DFT-HSE06 run on α-Al2O3 [R-3c], Ge on Al's site next to Ge on Al's site, charge +1, spin 1/2, about C3 symmetry, nucleus: Al with 6 O at 1.83 to 2.00 Å, 3.4 Å from the atom with the most spin, mean of 3 alike (remark: this charge is never the stable one; the isotropic part lacks core polarization) finished: principal ²⁷Al hyperfine coupling of smallest magnitude = 3.57 MHz, ²⁷Al principal hyperfine constant Aii (middle in magnitude) = 3.88 MHz, largest-magnitude principal value of the ²⁷Al hyperfine tensor = 6.13 MHz
DFT-HSE06 run on AlN (aluminum nitride), nearest-neighbor S_N–V_Al pair, charge +1, spin 3/2, about Cs symmetry, nucleus: Al with 4 N at 1.88 to 1.90 Å, 1.88 Å from the atom with the most spin (remark: the ground state is unsure; the isotropic part lacks core polarization) finished: principal ²⁷Al hyperfine coupling of smallest magnitude = -8.81 MHz, ²⁷Al principal hyperfine constant Aii (middle in magnitude) = -9.67 MHz, largest-magnitude principal value of the ²⁷Al hyperfine tensor = -9.72 MHz